Computed values

formula  space group  method  result
Li<sub>3</sub>Ni<sub>2</sub>O<sub>6</sub>Sb  C2/m, monoclinic  PBE  heat of formation -1.5 eV per atom
B<sub>3</sub>Cr<sub>2</sub>  Cmcm, orthorhombic  PBE  magnetic moment 0.0 μ_B/atom